CdSn5Se6 [Pmm2, orthorhombic] by rVV10 => average volume per atom 27.9 Å3/atom